{"formula": "Se-doped InP (F-43m, 6.25% of P sites substituted, 1.2×10²¹ cm⁻³)", "case": "periodic doping, neutral charge state, lattice vectors held at pristine r2SCAN+rVV10 values, SOC off", "xc": "TASK on r²SCAN geometries", "remark": "the same calculation in HSE06 missed its lab check; the sampled k-points may miss some valleys", "Fermi energy referenced to the VBM [eV]": 2.629, "shift of the absorption edge to higher energy [eV]": 0.929, "conduction-electron optical mass m_opt [m_e]": 0.308, "unscreened plasma frequency [eV]": 2.34}
{"formula": "SnO₂ (P42/mnm) doped on the O site at an atomic ratio H/(H+O) of 3.12% (1.7×10²¹ cm⁻³)", "case": "without spin-orbit coupling, periodic arrangement of neutral dopant atoms, undoped bulk r2SCAN cell dimensions", "xc": "HSE06 on r²SCAN geometries", "remark": "this method missed its lab check; the Fermi level is uncertain", "Fermi energy referenced to the VBM [eV]": 4.245, "shift of the absorption edge to higher energy [eV]": 1.654}
{"formula": "InGaZnO4 (R3m) with Ti on 25% of the In sites (3.1×10²¹ cm⁻³)", "case": "crystal with Ga and Zn in separate layers, periodic array of neutral dopants, at the undoped r2SCAN lattice, no spin-orbit coupling", "xc": "LAK on r²SCAN geometries", "remark": "the same calculation in HSE06 missed its lab check; dopant states pin the Fermi level, so the carrier count is an estimate", "Fermi energy referenced to the VBM [eV]": 2.800, "shift of the absorption edge to higher energy [eV]": 0.822}
{"formula": "crystalline InGaZnO₄ (R3m) at a substitutional Hf doping level of 3.1×10²¹/cm³ (In-site fraction 25%)", "case": "Ga and Zn on separate crystal planes, periodically arranged neutral dopants, cell fixed to the undoped r2SCAN one, spin-orbit interaction omitted", "xc": "TASK on r²SCAN geometries", "remark": "the same calculation in HSE06 missed its lab check", "Fermi energy referenced to the VBM [eV]": 4.441, "shift of the absorption edge to higher energy [eV]": 1.779, "conduction-electron optical mass m_opt [m_e]": 0.702, "unscreened plasma frequency [eV]": 2.45}
{"formula": "SnO₂ (P42/mnm) doped on the O site at an atomic ratio Br/(Br+O) of 3.12% (1.7×10²¹ cm⁻³)", "case": "periodic array of neutral dopants, at the undoped r2SCAN lattice, site symmetry m, no spin-orbit coupling", "xc": "HSE06 on r²SCAN geometries", "remark": "this method missed its lab check; another form is close in energy, and other methods may prefer it", "Fermi energy referenced to the VBM [eV]": 4.270, "shift of the absorption edge to higher energy [eV]": 1.679, "conduction-electron optical mass m_opt [m_e]": 0.435, "unscreened plasma frequency [eV]": 2.34}
{"formula": "SiGe (F-43m) with P on 3.12% of the Ge sites (7.3×10²⁰ cm⁻³)", "case": "ordered alloy, periodic array of neutral dopants, at the undoped r2SCAN lattice, no spin-orbit coupling", "xc": "DFT-r2SCAN", "remark": "the same calculation in HSE06 missed its lab check", "Fermi energy referenced to the VBM [eV]": 0.983, "conduction-electron optical mass m_opt [m_e]": 0.387, "unscreened plasma frequency [eV]": 1.61}
{"formula": "crystalline InGaZnO₄ (R3m) at a substitutional Sn doping level of 1.4×10²¹/cm³ (In-site fraction 11.1%)", "case": "Ga and Zn on separate crystal planes, periodically arranged neutral dopants, cell fixed to the undoped r2SCAN one, spin-orbit interaction omitted", "xc": "HSE06 on r²SCAN geometries", "remark": "this method missed its lab check", "Fermi energy referenced to the VBM [eV]": 4.083, "shift of the absorption edge to higher energy [eV]": 1.101, "conduction-electron optical mass m_opt [m_e]": 0.447, "unscreened plasma frequency [eV]": 2.05}
{"formula": "β-Ga₂O₃ (C2/m) containing Ce_Ga defects at 9.5×10²⁰ cm⁻³ (2.5% of all Ga sites)", "case": "uncharged dopants in a regular array, each next to 6 oxygen atoms, r2SCAN lattice as before doping, SOC ignored", "xc": "DFT-r2SCAN", "remark": "the same calculation in HSE06 missed its lab check; dopant states pin the Fermi level, so the carrier count is an estimate", "Fermi energy referenced to the VBM [eV]": 3.591, "shift of the absorption edge to higher energy [eV]": 0.629, "conduction-electron optical mass m_opt [m_e]": 0.347, "unscreened plasma frequency [eV]": 1.07}
{"formula": "ZnO (P63mc) with Nb on 2.78% of the Zn sites (1.2×10²¹ cm⁻³)", "case": "periodic array of neutral dopants, at the undoped r2SCAN lattice, site symmetry m, no spin-orbit coupling", "xc": "DFT-r2SCAN", "remark": "the same calculation in HSE06 missed its lab check; another form is close in energy, and other methods may prefer it; dopant states pin the Fermi level, so the carrier count is an estimate", "Fermi energy referenced to the VBM [eV]": 2.565, "shift of the absorption edge to higher energy [eV]": 1.490}
{"formula": "P-substituted SiGe (F-43m, 0.926% P occupancy on the Si site, 2.2×10²⁰ cm⁻³)", "case": "ordered-alloy model without spin-orbit coupling, periodic arrangement of neutral dopant atoms, undoped bulk r2SCAN cell dimensions", "xc": "DFT-r2SCAN", "remark": "the same calculation in HSE06 missed its lab check", "Fermi energy referenced to the VBM [eV]": 0.868, "conduction-electron optical mass m_opt [m_e]": 0.324, "unscreened plasma frequency [eV]": 0.961}
{"formula": "crystalline InGaZnO₄ (R3m) at a substitutional Zr doping level of 1.4×10²¹/cm³ (In-site fraction 11.1%)", "case": "Ga and Zn on separate crystal planes, periodically arranged neutral dopants, cell fixed to the undoped r2SCAN one, spin-orbit interaction omitted", "xc": "LAK on r²SCAN geometries", "remark": "the same calculation in HSE06 missed its lab check", "Fermi energy referenced to the VBM [eV]": 3.316, "shift of the absorption edge to higher energy [eV]": 1.349, "conduction-electron optical mass m_opt [m_e]": 0.482, "unscreened plasma frequency [eV]": 1.97}
{"formula": "3C-SiC:Sb (F-43m, [Sb] = 1.8×10²¹ cm⁻³, 3.7% of Si sites)", "case": "without spin-orbit coupling, periodic arrangement of neutral dopant atoms, undoped bulk r2SCAN cell dimensions", "xc": "TASK on r²SCAN geometries", "remark": "the same calculation in HSE06 missed its lab check", "Fermi energy referenced to the VBM [eV]": 2.681, "conduction-electron optical mass m_opt [m_e]": 0.357, "unscreened plasma frequency [eV]": 2.63}
{"formula": "Bi-doped Si₃Ge (P-4m2, 1.5×10²¹ cm⁻³, 4.17% of Si sites substituted)", "case": "ordered alloy, periodic array of neutral dopants, site beside 2 Si and 2 Ge, at the undoped r2SCAN lattice, site symmetry mm2, no spin-orbit coupling", "xc": "HSE06 on r²SCAN geometries", "remark": "this method missed its lab check; another form is close in energy, and other methods may prefer it; the sampled k-points may miss some valleys", "Fermi energy referenced to the VBM [eV]": 1.302, "conduction-electron optical mass m_opt [m_e]": 0.448, "unscreened plasma frequency [eV]": 2.15}
{"formula": "Hf-doped β-Ga₂O₃ (C2/m, 4.17% of Ga sites substituted, 1.6×10²¹ cm⁻³)", "case": "neutral impurity under periodic boundary conditions, site surrounded by 6 O, site-symmetry group m (Cs), cell held at the undoped r2SCAN lattice, without spin-orbit coupling", "xc": "DFT-r2SCAN", "remark": "the same calculation in HSE06 missed its lab check", "Fermi energy referenced to the VBM [eV]": 4.397, "shift of the absorption edge to higher energy [eV]": 1.446, "conduction-electron optical mass m_opt [m_e]": 0.490, "unscreened plasma frequency [eV]": 2.11}
{"formula": "crystalline InGaZnO₄ (R3m) at a substitutional Nb doping level of 1.4×10²¹/cm³ (In-site fraction 11.1%)", "case": "crystalline, Ga and Zn in distinct layers, ordered neutral dopants, lattice constants fixed at pristine r2SCAN values, dopant site symmetry m, SOC neglected", "xc": "DFT-r2SCAN", "remark": "the same calculation in HSE06 missed its lab check; another form is close in energy, and other methods may prefer it", "Fermi energy referenced to the VBM [eV]": 3.038, "shift of the absorption edge to higher energy [eV]": 1.299}
{"formula": "SnO₂ (P42/mnm) doped on the O site at an atomic ratio F/(F+O) of 2.08% (1.1×10²¹ cm⁻³)", "case": "without spin-orbit coupling, periodic arrangement of neutral dopant atoms, undoped bulk r2SCAN cell dimensions", "xc": "LAK on r²SCAN geometries", "remark": "the same calculation in HSE06 missed its lab check", "Fermi energy referenced to the VBM [eV]": 3.364, "shift of the absorption edge to higher energy [eV]": 1.362, "conduction-electron optical mass m_opt [m_e]": 0.413, "unscreened plasma frequency [eV]": 1.96}
{"formula": "SiGe (F-43m) with P on 6.25% of the Si sites (1.5×10²¹ cm⁻³)", "case": "ordered alloy, periodic array of neutral dopants, at the undoped r2SCAN lattice, no spin-orbit coupling", "xc": "LAK on r²SCAN geometries", "remark": "the same calculation in HSE06 missed its lab check; the sampled k-points may miss some valleys", "Fermi energy referenced to the VBM [eV]": 1.442, "conduction-electron optical mass m_opt [m_e]": 0.421, "unscreened plasma frequency [eV]": 2.19}
{"formula": "F-doped β-Ga₂O₃ (C2/m, 2.78% of O sites substituted, 1.6×10²¹ cm⁻³)", "case": "neutral dopant in a periodic supercell, site coordinated by 3 Ga (1 tetrahedral), undoped r2SCAN lattice parameters, Cs site symmetry, without SOC", "xc": "LAK on r²SCAN geometries", "remark": "the same calculation in HSE06 missed its lab check; another form is close in energy, and other methods may prefer it", "Fermi energy referenced to the VBM [eV]": 4.476, "shift of the absorption edge to higher energy [eV]": 1.244, "conduction-electron optical mass m_opt [m_e]": 0.486, "unscreened plasma frequency [eV]": 2.12}
{"formula": "3C-SiC:As (F-43m, [As] = 3.0×10²¹ cm⁻³, 6.25% of Si sites)", "case": "without spin-orbit coupling, periodic arrangement of neutral dopant atoms, undoped bulk r2SCAN cell dimensions", "xc": "TASK on r²SCAN geometries", "remark": "the same calculation in HSE06 missed its lab check", "Fermi energy referenced to the VBM [eV]": 2.937, "conduction-electron optical mass m_opt [m_e]": 0.396, "unscreened plasma frequency [eV]": 3.25}
{"formula": "In₂O₃ in the Ia-3 structure with 3.12% substitution of In by Nb (9.5×10²⁰ cm⁻³)", "case": "neutral dopant in a periodic supercell, site coordinated by 6 O, undoped r2SCAN lattice parameters, site symmetry 2, without SOC", "xc": "LAK on r²SCAN geometries", "remark": "the same calculation in HSE06 missed its lab check; another form is close in energy, and other methods may prefer it", "Fermi energy referenced to the VBM [eV]": 3.490, "shift of the absorption edge to higher energy [eV]": 1.603}
{"formula": "Ge (Fd-3m) with Bi on 3.12% of the Ge sites (1.4×10²¹ cm⁻³)", "case": "periodic array of neutral dopants, at the undoped r2SCAN lattice, no spin-orbit coupling, conduction band edge taken at L", "xc": "LAK on r²SCAN geometries", "remark": "the same calculation in HSE06 missed its lab check; the Fermi level is uncertain; the sampled k-points may miss some valleys", "Fermi energy referenced to the VBM [eV]": 1.123, "shift of the absorption edge to higher energy [eV]": 0.368}
{"formula": "Al-substituted ZnO (P63mc, Zn-site dopant fraction 2.78%, dopant concentration 1.2×10²¹ cm⁻³)", "case": "without spin-orbit coupling, periodic arrangement of neutral dopant atoms, undoped bulk r2SCAN cell dimensions", "xc": "DFT-r2SCAN", "remark": "the same calculation in HSE06 missed its lab check", "Fermi energy referenced to the VBM [eV]": 2.424, "shift of the absorption edge to higher energy [eV]": 1.329, "conduction-electron optical mass m_opt [m_e]": 0.472, "unscreened plasma frequency [eV]": 1.85}
{"formula": "P6₃mc phase of ZnO with 2.08% of its zinc atoms replaced by indium (8.8×10²⁰ cm⁻³)", "case": "without spin-orbit coupling, periodic arrangement of neutral dopant atoms, undoped bulk r2SCAN cell dimensions", "xc": "TASK on r²SCAN geometries", "remark": "the same calculation in HSE06 missed its lab check", "Fermi energy referenced to the VBM [eV]": 2.874, "shift of the absorption edge to higher energy [eV]": 0.926, "conduction-electron optical mass m_opt [m_e]": 0.439, "unscreened plasma frequency [eV]": 1.66}
{"formula": "4H-SiC:P (P63mc, [P] = 1.3×10²¹ cm⁻³, 2.78% of Si sites)", "case": "neutral dopants periodically arranged on quasi-cubic sites (4 C neighbors, symmetry 3m), undoped lattice constants from r2SCAN, SOC omitted", "xc": "DFT-r2SCAN", "remark": "the same calculation in HSE06 missed its lab check; another form is close in energy, and other methods may prefer it; the Fermi level is uncertain", "Fermi energy referenced to the VBM [eV]": 2.948}